DFT results

Crystal  Symmetry  System  Method  Remark  Result  lab value
α-BiFeO$_{3}$  -  -3% biaxial strain in the (0001) plane  HSE  -  total magnetic moment per atom 0.00 μB per atom  BiFeO3 (perovskite): saturation moment per atom = 0.01 μB (in a saturating field, 5 K, weak ferromagnetism of canted antiferromagnet, epitaxial film, SQUID magnetometry)
NiAuSn  I4/mmm, #139  +1.5% uniaxial strain along [100]  r²SCAN  -  mean atomic volume 17.4 Å^3/atom  -
Be$_{3}$As$_{2}$  P6$_{3}$/mmc, #194  -  r²SCAN  -  mass per unit volume 3.829 g/cc; average nearest-neighbor distance 2.230 Å; unit-cell parameter a 3.736 Å; lattice constant c 12.69 Å; avg. 1NN shell distance (As site) 2.277 Å  -
BaO$_{3}$  Aea2, #41  at 2.5 GPa  GGA-PBEsol  without LO-TO splitting  highest phonon wavenumber at q = 0 (without LO–TO splitting) 926 1/cm  -
MgAg$_{2}$SiSe$_{4}$  Pmn2$_{1}$, #31  -  PET-MAD-S 1.6 (machine-learned potential)  -  frequency of the lowest Γ-point optical mode (negative values denote imaginary frequencies) 25.83 1/cm  -
KLaGeF6  P3  -  PET-MAD-S 1.6 (machine-learned potential)  without LO-TO splitting  highest phonon wavenumber at q = 0 (without LO–TO splitting) 450 1/cm  -
CdHgZn3Te5  R3m  -  GGA-PBEsol  -  frequency of the lowest Γ-point optical mode (negative values denote imaginary frequencies) 20.13 1/cm; lattice thermal conductivity κ$_{⊥}$ (normal to c) at 300 K 3.085 W/(m·K)  -
CuNiO$_{2}$  C2/m, #12  +1% biaxial strain in the (001) plane, other dimensions held  r²SCAN  doubtful  total magnetic moment per atom 0.25 μB per atom  -
Ti$_{2}$ZnGa$_{3}$  R-3m, #166  -  HSE  -  computed bandgap energy 0.00 eV  -
Mo3Co  Cmmm  -  HSEsol  -  computed bandgap energy 0.00 eV  -
VNi2Ag  P4/mmm  -  r2SCAN+rVV10  -  E$_{form}$ 0.05 eV/atom  -
SnS$_{2}$  Pbcn, #60  -  HSE  -  mean atomic volume 22.2 Å^3/atom  -
LaScPt2Zn  I-4m2  -1.5% biaxial strain in the (001) plane  HSE  without LO-TO splitting  highest phonon wavenumber at q = 0 (without LO–TO splitting) 248 1/cm  -
GaB$_{2}$P$_{3}$  P3m1, #156  -0.8% biaxial strain in the (0001) plane  r²SCAN  -  strain perpendicular to the (0001) plane 0.222 %  -
In4As3Sb  Pmm2  -  GFN1-xTB (tight binding)  -  mean atomic volume 29.7 Å^3/atom  -
BaNiBiO$_{6}$  P312, #149  -  GGA-PBEsol  -  E$_{form}$ -1.19 eV/atom  -
B$_{5}$N$_{3}$Sb$_{2}$  Imm2, #44  -  PBEsol+SOC  -  computed bandgap energy 0.00 eV  -
HfRuC  P-62m  -  GGA-PBEsol  -  mean atomic volume 12.2 Å^3/atom  -
LaTeCl  P4/nmm, #129  -  HSE  -  mean atomic volume 28.4 Å^3/atom  -
MgLaCu$_{2}$Zn$_{2}$  P-3m1, #164  on the lattice of MgLaAu2Zn2  GGA-PBEsol  -  frequency of the lowest Γ-point optical mode (negative values denote imaginary frequencies) 72.11 1/cm  -
CsCdHgGaSe$_{4}$  C2, #5  -  SCAN+rVV10  -  mean atomic volume 30.7 Å^3/atom  -
AlInGaAsP$_{2}$  C222$_{1}$, #20  -  GGA-PBEsol  -  effective mass of electrons 0.11 mₑ  -
PbSn$_{2}$SSe$_{2}$  P-3m1, #164  -  LAK  doubtful: it includes the strain energy of another functional's geometry  E$_{form}$ -0.42 eV/atom  -
AgCu2Ga  P4/mmm  -  HSE  doubtful: it relaxed to a cell whose proportions differ from the given one's by over 8%  mean atomic volume 14.2 Å^3/atom  -